Simulation summary

Task: estimate the r²SCAN result for an O atom (bonded to 1 In, 1 Ga and 1 Zn; 3.90 Å from the defect) at interstitial H (charge +1; as a hydroxyl; nearest metals Ga at 2.3 Å, Ga at 2.6 Å, In at 2.8 Å, In at 3.1 Å and In at 3.1 Å) in amorphous InGaZnO4 (cooled at 3 K/ps) (remark: such values missed their lab check; a learned potential made the glass).
Answer: quadrupole coupling C_Q of ¹⁷O 4.55 MHz and field-gradient asymmetry η 0.50